DFT results

HSE06 run on O interstitial near the amorphous HfO2/amorphous In2O3 interface, charge-dependent bonding (+2: 2 In + 1 O, -2: 3 In), 5.0 Å within a-In2O3 from interface 2 (remark: one site in one model; one charge is only metastable; the glass itself may hold the carrier; includes a wider rearrangement of the stack; the defect moves or rebonds away from this site; not converged with the cell's size; this method missed its lab check) finished: transition level above valence band of amorphous HfO2 (0/-2) = 2.16 eV, transition level below conduction band of amorphous HfO2 (0/-2) = 3.40 eV
HISS run on model 2 of an O vacancy with added 2 H near the a-HfO2/a-SiO2 interface, 0.3 Å into the a-HfO2 from interface 1 (remark: one site in one model; the passivant doesn't stay bonded at the defect; includes a wider rearrangement of the stack; an unsure charge correction; its depth differs with its charge; the same calculation in HSE06 missed its lab check) finished: transition level above valence band of amorphous HfO2 (+4/+2) = 3.28 eV
r2SCAN run on H-decorated O vacancy near the interface of amorphous HfO2 on amorphous Al2O3, 1.9 Å into the a-Al2O3 from interface 1 (remark: one site in one model; a metastable level in HSE06; the passivant doesn't stay bonded at the defect; the same calculation in HSE06 missed its lab check) finished: transition level above valence band of amorphous HfO2 (+3/+2) = 3.80 eV, transition level above valence band of amorphous HfO2 (+2/+1) = 0.43 eV
HSE06 run on O interstitial near the amorphous HfO2/amorphous InGa3Zn2O8 interface, in a-InGa3Zn2O8, 1.1 Å from interface 1, nearest neighbours 1 Hf + 1 O (q = +2) and 1 Ga + 1 Hf + 1 In (q = -2) (remark: one site in one model; this method missed its lab check) finished: transition level above valence band of amorphous HfO2 (+1/0) = 0.88 eV, transition level below conduction band of amorphous HfO2 (+1/0) = 4.68 eV